First-principles data

- hydroxylated m-ZrO<sub>2</sub>(-111) with 4.5 bridging OH/nm², reaction O-H* + Zr(NMe2)4 → O-Zr(NMe2)3* + HNMe2 (Zr(NMe2)4 = tetrakis(dimethylamido)zirconium) at a full inhibitor layer of acetic acid (bound by AcOH + OH* → C2H3O2* + H2O; 4.5 per nm²), less one molecule per cell,, 1.33 nm² slab cell, gas phase at 10 Pa: transition-state theory on r2SCAN+rVV10 (remark: not checked against measurements; an unconfirmed saddle; with estimated vibrations) Arrhenius activation energy for reaction from the adsorbed state (250 °C) 0.02 eV, log10 of the frequency factor for reaction of the adsorbed molecule in s⁻¹ at 250 °C 13.1, common logarithm of the forward reaction rate coefficient (per second, from the adsorbed state) at 250 °C 12.9, log10 k<sub>r</sub> (reverse reaction, k<sub>r</sub> in s⁻¹) at 250 °C 11.4, log10 γ (γ = reaction probability per collision) at 250 °C 0.0
- methylated a-SiO<sub>2</sub> representing SiOCH, with surface densities of 2.8 nm⁻² for Si-CH<sub>3</sub> and 1.4 nm⁻² for OH, reaction O-H* + Si2Cl6 → O-Si(SiCl3)Cl2* + HCl at a full inhibitor layer of (dimethylamino)trimethylsilane (bound by SiMe3(NMe2) + H* → SiC3H9* + C2H7N; 0.7 per nm²), 1.45 nm² slab cell, gas phase at 10 Pa: transition-state theory on r2SCAN+rVV10 (remark: not checked against measurements; one patch of a glass that a learned potential made; the slab may have a lower form; with estimated vibrations) Arrhenius activation energy for reaction from the adsorbed state (400 °C) 1.32 eV, log10 of the frequency factor for reaction of the adsorbed molecule in s⁻¹ at 400 °C 11.6, common logarithm of the forward reaction rate coefficient (per second, from the adsorbed state) at 400 °C 1.6, log10 k<sub>r</sub> (reverse reaction, k<sub>r</sub> in s⁻¹) at 400 °C 2.4, E<sub>a</sub>,des of the gaseous product at 400 °C (Arrhenius) 0.24 eV, log10 of the pre-exponential factor for product desorption in s⁻¹ at 400 °C 14.4
- amorphous Si3N4 with 4.3 NH2 and 4.3 NH per nm², reaction [C2H3O2]* + Mo(cht)(CO)3 → [C2H3O2]Mo(cht)(CO)2* + CO (Mo(cht)(CO)3 = tricarbonyl(cycloheptatriene)molybdenum) at a full inhibitor layer of acetic acid (bound by AcOH + NH2* → C2H3O2* + NH3; 4.3 per nm²), 1.16 nm² cell, gas at 10 Pa: transition-state theory on HSE06-D3(BJ)//r2SCAN+rVV10 (remark: not checked against measurements; an unconfirmed saddle; its edge-sharing tetrahedra may be unusually reactive; one patch of a glass that a learned potential made; the slab has a lower form; with estimated vibrations) Arrhenius activation energy for reaction from the adsorbed state (250 °C) 1.86 eV, common logarithm of the forward reaction rate coefficient (per second, from the adsorbed state) at 250 °C -4.9, log10 k<sub>r</sub> (reverse reaction, k<sub>r</sub> in s⁻¹) at 250 °C 8.3, log10 γ (γ = reaction probability per collision) at 250 °C -15.4
- amorphous Al2O3 with 7.2 OH per nm², reaction [C2H5O]* + Ru(tmm)(CO)3 → [C2H5O]Ru(tmm)(CO)2* + CO (Ru(tmm)(CO)3 = tricarbonyl(trimethylenemethane)ruthenium) at a full inhibitor layer of ethanol (bound by EtOH + OH* → C2H5O* + H2O; 5.4 per nm²), 1.11 nm² cell, gas at 10 Pa: transition-state theory on HSE06-D3(BJ)//r2SCAN+rVV10 (remark: not checked against measurements; one patch of a glass that a learned potential made; the slab has a lower form; with estimated vibrations) Arrhenius activation energy for reaction from the adsorbed state (250 °C) 2.08 eV, common logarithm of the forward reaction rate coefficient (per second, from the adsorbed state) at 250 °C -8.1, log10 k<sub>r</sub> (reverse reaction, k<sub>r</sub> in s⁻¹) at 250 °C 12.2, log10 γ (γ = reaction probability per collision) at 250 °C -21.5
- bare TiN(100) surface, reaction [C4H9S]* + WF6 → F* + [C4H9S]WF5 at a full inhibitor layer of butanethiol (bound by BuSH → C4H9S* + ½ H2; 5.6 per nm²), less one molecule per cell,, 1.78 nm² slab cell, gas phase at 10 Pa: transition-state theory on optB88-vdW//r2SCAN+rVV10 (remark: not checked against measurements; an unconfirmed saddle; the reference layer relaxed to a lower form; with estimated vibrations) Arrhenius activation energy for reaction from the adsorbed state (400 °C) 0.54 eV, common logarithm of the forward reaction rate coefficient (per second, from the adsorbed state) at 400 °C 6.8, log10 γ (γ = reaction probability per collision) at 400 °C -4.6
- bare Ru(0001) slab, reaction RuCp2 → C10H9Ru* + H* (by C-H scission; RuCp2 = bis(cyclopentadienyl)ruthenium) at a full inhibitor layer of butanal (bound by butanal → C4H7O* + ½ H2; 3.8 per nm²), less one molecule per cell,, 1.57 nm² slab cell, gas phase at 10 Pa: transition-state theory on rev-vdW-DF2//r2SCAN+rVV10 (remark: not checked against measurements; the inhibitors move aside, over an unknown barrier; with estimated vibrations) Arrhenius activation energy for reaction from the adsorbed state (250 °C) 0.18 eV, common logarithm of the forward reaction rate coefficient (per second, from the adsorbed state) at 250 °C 10.4, log10 k<sub>r</sub> (reverse reaction, k<sub>r</sub> in s⁻¹) at 250 °C 5.2, log10 γ (γ = reaction probability per collision) at 250 °C -0.1
- amorphous HfO2 with 6.7 OH per nm², reaction O-H* + Hf(NMe2)4 → O-Hf(NMe2)3* + HNMe2 (Hf(NMe2)4 = tetrakis(dimethylamido)hafnium) at a full inhibitor layer of (diethylamino)trimethylsilane (bound by SiMe3(NEt2) + H* → SiC3H9* + C4H11N; 2.5 per nm²), less one molecule per cell,, 1.19 nm² cell, gas at 10 Pa: transition-state theory on HSE06-D3(BJ)//r2SCAN+rVV10 (remark: not checked against measurements; from a constrained structure, not a true saddle; one patch of a glass that a learned potential made; the top may be a constrained point on the way into the layer; with estimated vibrations) Arrhenius activation energy for reaction from the adsorbed state (250 °C) 0.26 eV, common logarithm of the forward reaction rate coefficient (per second, from the adsorbed state) at 250 °C 9.6, log10 k<sub>r</sub> (reverse reaction, k<sub>r</sub> in s⁻¹) at 250 °C 12.8, log10 γ (γ = reaction probability per collision) at 250 °C 0.0
- bare W(110), reaction benzaldehyde → C7H5O* + H* (by C-H scission), 1.13 nm² cell, gas at 10 Pa: transition-state theory on optB88-vdW//r2SCAN+rVV10 (remark: r2SCAN+rVV10 missed its lab check on sticking probabilities; a lower path may exist) Arrhenius activation energy for reaction from the adsorbed state (250 °C) 0.54 eV, common logarithm of the forward reaction rate coefficient (per second, from the adsorbed state) at 250 °C 8.1, log10 k<sub>r</sub> (reverse reaction, k<sub>r</sub> in s⁻¹) at 250 °C 4.0, log10 γ (γ = reaction probability per collision) at 250 °C 0.0
- bare Co(0001) slab, reaction Ru(EtCp)2 → C14H17Ru* + H* (by C-H scission; Ru(EtCp)2 = bis(ethylcyclopentadienyl)ruthenium) at a full inhibitor layer of butanal (bound by butanal → C4H7O* + ½ H2; 6.1 per nm²), less one molecule per cell,, 1.47 nm² slab cell, gas phase at 10 Pa: transition-state theory on r2SCAN+rVV10 (remark: not checked against measurements; the reference layer relaxed to a lower form; with estimated vibrations) Arrhenius activation energy for reaction from the adsorbed state (250 °C) 1.22 eV, log10 of the frequency factor for reaction of the adsorbed molecule in s⁻¹ at 250 °C 13.1, common logarithm of the forward reaction rate coefficient (per second, from the adsorbed state) at 250 °C 1.3, log10 k<sub>r</sub> (reverse reaction, k<sub>r</sub> in s⁻¹) at 250 °C 9.2, log10 γ (γ = reaction probability per collision) at 250 °C -13.8
- bare Mo(110) slab, reaction [C6H5N]H* + GaCl3 → [C6H5N]GaCl2* + HCl at a full inhibitor layer of aniline (bound by aniline → C6H6N* + ½ H2; 2.6 per nm²), 1.54 nm² slab cell, gas phase at 10 Pa: transition-state theory on r2SCAN+rVV10 (remark: not checked against measurements; from a constrained structure, not a true saddle; the true top may be higher; with estimated vibrations) Arrhenius activation energy for reaction from the adsorbed state (250 °C) 2.05 eV, log10 of the frequency factor for reaction of the adsorbed molecule in s⁻¹ at 250 °C 13.1, common logarithm of the forward reaction rate coefficient (per second, from the adsorbed state) at 250 °C -6.6, log10 γ (γ = reaction probability per collision) at 250 °C -9.9